Computed values

Formula, Symmetry, System, Theory, Result
SrLiSeF, #129, -, DFT-LDA, elastic stiffness c33 72.06 GPa; elastic stiffness c44 42.09 GPa; Hill-averaged Poisson ratio 0.237; longitudinal wave speed cL in a polycrystal 4.779 km/s; aggregate shear-wave velocity VS 2.805 km/s; Debye temperature from elastic constants 353.7 K
LaAgIn5, P4/mmm, -, r2SCAN meta-GGA, elastic stiffness c33 88.56 GPa; elastic stiffness c44 21.48 GPa; Hill-averaged Poisson ratio 0.312; longitudinal wave speed cL in a polycrystal 3.424 km/s; aggregate shear-wave velocity VS 1.790 km/s; Debye temperature from elastic constants 201.7 K
Zr4C3, R-3m, -, r2SCAN meta-GGA, elastic stiffness c33 298.4 GPa; elastic stiffness c44 57.27 GPa; Hill-averaged Poisson ratio 0.253; longitudinal wave speed cL in a polycrystal 6.776 km/s; aggregate shear-wave velocity VS 3.896 km/s; Debye temperature from elastic constants 522.7 K
Ni2CoCuIn8, P422, on the lattice of Ni2AgCuIn8, DFT (PBEsol), elastic stiffness c33 87.14 GPa; elastic stiffness c44 22.55 GPa; Hill-averaged Poisson ratio 0.337; longitudinal wave speed cL in a polycrystal 3.417 km/s; aggregate shear-wave velocity VS 1.694 km/s; Debye temperature from elastic constants 211.4 K
Ba2Au4InSi3, #115, -, HSE06 hybrid DFT, elastic stiffness c33 109.3 GPa; elastic stiffness c44 41.03 GPa; Hill-averaged Poisson ratio 0.312; longitudinal wave speed cL in a polycrystal 3.626 km/s; aggregate shear-wave velocity VS 1.895 km/s; Debye temperature from elastic constants 224.0 K
Ti4AlC2O, #187, cell parameters taken from Ti4GaC2O, DFT (PBEsol), elastic stiffness c33 371.3 GPa; elastic stiffness c44 136.1 GPa; Hill-averaged Poisson ratio 0.202; longitudinal wave speed cL in a polycrystal 9.054 km/s; aggregate shear-wave velocity VS 5.535 km/s; Debye temperature from elastic constants 805.9 K
CsZnP, #187, -, HSE06 hybrid DFT, elastic stiffness c33 60.15 GPa; elastic stiffness c44 14.27 GPa; Hill-averaged Poisson ratio 0.225; longitudinal wave speed cL in a polycrystal 3.924 km/s; aggregate shear-wave velocity VS 2.337 km/s; Debye temperature from elastic constants 251.7 K
BiGaCl6, #148, cell parameters taken from BiAlCl6, HSE06 hybrid DFT, elastic stiffness c33 59.56 GPa; elastic stiffness c44 27.29 GPa; Hill-averaged Poisson ratio 0.234; longitudinal wave speed cL in a polycrystal 3.565 km/s; aggregate shear-wave velocity VS 2.100 km/s; Debye temperature from elastic constants 237.1 K
TiPtNi2Ge2, #99, -, DFT (PBEsol), elastic stiffness c33 290.9 GPa; elastic stiffness c44 20.45 GPa; Hill-averaged Poisson ratio 0.408; longitudinal wave speed cL in a polycrystal 4.729 km/s; aggregate shear-wave velocity VS 1.864 km/s; Debye temperature from elastic constants 263.5 K
CaAuLi3, #107, -, r2SCAN meta-GGA, elastic stiffness c33 25.65 GPa; elastic stiffness c44 9.44 GPa; Hill-averaged Poisson ratio 0.299; longitudinal wave speed cL in a polycrystal 3.082 km/s; aggregate shear-wave velocity VS 1.649 km/s; Debye temperature from elastic constants 193.6 K
MgAl2SnO6, #164, -, r2SCAN+D3(BJ), elastic stiffness c33 64.10 GPa; elastic stiffness c44 48.99 GPa; Hill-averaged Poisson ratio 0.221
Mg2SSe, I-42d, -, DFT (PBEsol), elastic stiffness c33 64.70 GPa; elastic stiffness c44 25.10 GPa; Hill-averaged Poisson ratio 0.359; longitudinal wave speed cL in a polycrystal 5.244 km/s; aggregate shear-wave velocity VS 2.462 km/s; Debye temperature from elastic constants 284.9 K
TiNbSi2As2, #99, -, HSE06 hybrid DFT, elastic stiffness c33 337.1 GPa; elastic stiffness c44 91.07 GPa; Hill-averaged Poisson ratio 0.213; longitudinal wave speed cL in a polycrystal 7.056 km/s; aggregate shear-wave velocity VS 4.261 km/s; Debye temperature from elastic constants 560.6 K
FeCoNi4Zn2C2, I4/mmm, -, HSE06 hybrid DFT, elastic stiffness c33 511.8 GPa; elastic stiffness c44 100.3 GPa; Hill-averaged Poisson ratio 0.300; longitudinal wave speed cL in a polycrystal 6.665 km/s; aggregate shear-wave velocity VS 3.561 km/s; Debye temperature from elastic constants 545.4 K
Ta3TiC2Ge2, #156, -, DFT (PBEsol), elastic stiffness c33 305.5 GPa; elastic stiffness c44 169.6 GPa; Hill-averaged Poisson ratio 0.298; longitudinal wave speed cL in a polycrystal 5.408 km/s; aggregate shear-wave velocity VS 2.903 km/s; Debye temperature from elastic constants 403.3 K
Sc2OsPd, #123, -, HSE06 hybrid DFT, elastic stiffness c33 220.3 GPa; elastic stiffness c44 60.49 GPa; Hill-averaged Poisson ratio 0.286; longitudinal wave speed cL in a polycrystal 5.013 km/s; aggregate shear-wave velocity VS 2.745 km/s; Debye temperature from elastic constants 353.6 K
W5Se2, I4/mmm, -, rVV10, elastic stiffness c33 103.9 GPa; elastic stiffness c44 7.70 GPa; Hill-averaged Poisson ratio 0.324
MgGa2, I4/mmm, -, DFT (PBEsol), elastic stiffness c33 96.66 GPa; elastic stiffness c44 9.99 GPa; Hill-averaged Poisson ratio 0.405
Ca5In4Al, P4/mmm, -, DFT (PBEsol), elastic stiffness c33 50.93 GPa; elastic stiffness c44 42.38 GPa; Hill-averaged Poisson ratio 0.249
ScTiPbN, #164, cell parameters taken from ScTiSnN, DFT (PBEsol), elastic stiffness c33 261.1 GPa; elastic stiffness c44 76.70 GPa; Hill-averaged Poisson ratio 0.258; longitudinal wave speed cL in a polycrystal 5.521 km/s; aggregate shear-wave velocity VS 3.154 km/s; Debye temperature from elastic constants 420.4 K
HgMg3S3Te, #160, cell parameters taken from HgCd3S3Te, r2SCAN meta-GGA, elastic stiffness c33 72.09 GPa; elastic stiffness c44 15.90 GPa; Hill-averaged Poisson ratio 0.283; longitudinal wave speed cL in a polycrystal 4.077 km/s; aggregate shear-wave velocity VS 2.242 km/s; Debye temperature from elastic constants 245.6 K
Ca7Sb3O2, #139, cell parameters taken from Ca7Bi3O2, DFT (PBEsol), elastic stiffness c33 46.16 GPa; elastic stiffness c44 30.20 GPa; Hill-averaged Poisson ratio 0.244; longitudinal wave speed cL in a polycrystal 4.544 km/s; aggregate shear-wave velocity VS 2.644 km/s; Debye temperature from elastic constants 300.5 K
LaKF4, #123, -, PBEsol+U+D3(BJ), elastic stiffness c33 84.31 GPa; elastic stiffness c44 25.47 GPa; Hill-averaged Poisson ratio 0.286; longitudinal wave speed cL in a polycrystal 4.973 km/s; aggregate shear-wave velocity VS 2.722 km/s; Debye temperature from elastic constants 355.5 K
Mg2ZrAu, #139, cell parameters taken from Mg2ZrCu, DFT (PBEsol), elastic stiffness c33 112.8 GPa; elastic stiffness c44 68.23 GPa; Hill-averaged Poisson ratio 0.340; longitudinal wave speed cL in a polycrystal 4.469 km/s; aggregate shear-wave velocity VS 2.198 km/s; Debye temperature from elastic constants 276.4 K
ScAsTe, #129, -, r2SCAN meta-GGA, elastic stiffness c33 78.09 GPa; elastic stiffness c44 32.61 GPa; Hill-averaged Poisson ratio 0.268; longitudinal wave speed cL in a polycrystal 4.466 km/s; aggregate shear-wave velocity VS 2.513 km/s; Debye temperature from elastic constants 295.5 K
Na2PdI6, #148, -, rev-vdW-DF2, elastic stiffness c33 19.89 GPa; elastic stiffness c44 8.65 GPa; Hill-averaged Poisson ratio 0.302; harmonic mean of the directional hole effective masses 0.523 mₑ
WSTe, #186, -, rev-vdW-DF2, elastic stiffness c33 60.19 GPa; elastic stiffness c44 21.73 GPa; Hill-averaged Poisson ratio 0.192
BaHfSb2O8, #164, -, r2SCAN meta-GGA, elastic stiffness c33 89.96 GPa; elastic stiffness c44 22.60 GPa; Hill-averaged Poisson ratio 0.315; longitudinal wave speed cL in a polycrystal 4.333 km/s; aggregate shear-wave velocity VS 2.252 km/s; Debye temperature from elastic constants 287.4 K
Ti3Ni2Al, P4/mmm, -, DFT (PBEsol), elastic stiffness c33 194.4 GPa; elastic stiffness c44 64.35 GPa; Hill-averaged Poisson ratio 0.351; longitudinal wave speed cL in a polycrystal 6.032 km/s; aggregate shear-wave velocity VS 2.887 km/s; Debye temperature from elastic constants 400.6 K
Ta2CuCS2, #156, -, HSE06 hybrid DFT, elastic stiffness c33 296.1 GPa; elastic stiffness c44 60.25 GPa; Hill-averaged Poisson ratio 0.289; longitudinal wave speed cL in a polycrystal 5.331 km/s; aggregate shear-wave velocity VS 2.902 km/s; Debye temperature from elastic constants 394.4 K
Cd5SeTe4, #119, -, CAM-B3LYP, elastic stiffness c33 57.86 GPa; elastic stiffness c44 24.11 GPa; Hill-averaged Poisson ratio 0.323; longitudinal wave speed cL in a polycrystal 3.457 km/s; aggregate shear-wave velocity VS 1.768 km/s; Debye temperature from elastic constants 181.9 K
CaPbTe2, P4/mmm, -, DFT (PBEsol), elastic stiffness c33 110.7 GPa; elastic stiffness c44 13.21 GPa; Hill-averaged Poisson ratio 0.264; longitudinal wave speed cL in a polycrystal 3.429 km/s; aggregate shear-wave velocity VS 1.942 km/s; Debye temperature from elastic constants 201.4 K